Simulation summary

We ran r2SCAN+rVV10 on the reaction N2H4(g) → NH2* + NH2* (dissociative adsorption; NH2 goes to the Al atom and NH2 to the N atom) at two top atoms that face each other across a trough (bare Al and bare N) on bare AlN (101̄0) surface (1.23 nm² cell) (remark: its k-points omit Γ, so the gap may be too wide) and found that its pre-reaction HOMO level of the slab relative to E_vac is -5.83 eV and its slab LUMO energy relative to vacuum before the reaction step is -2.42 eV. We ran HISS on an O vacancy with added F near the interface of amorphous Al2O3 on SnO(001) (2.7 Å into the SnO from interface 1) (remark: one site in one model; shallow levels aren't counted) and found that its q (E_VBM ≤ E_F ≤ E_CBM, SnO) is 1 e. When Os on Ir's site in Ir in Fm-3m is calculated with RPBE on r2SCAN geometries (remark: not checked against measurements), the solution energy of Os relative to bulk Os is 0.00 eV. We ran r2SCAN on r2SCAN+rVV10 geometries on Se-site-doped 2H-WSe₂ (P63/mmc) with an atomic ratio Sb/(Se + Sb) of 1% (3.2×10²⁰ cm⁻³) (bulk layered crystal, periodic array of neutral dopants, at the undoped r2SCAN+rVV10 lattice, no spin-orbit coupling) (remark: not checked against measurements) and found that its energy of the VBM above the Fermi level for the undoped host at the same hole concentration, assuming rigid bands is 0.200 eV and its N(E_F) of the undoped host with rigid bands at the same hole concentration is 2.5e+21 per eV per cm³.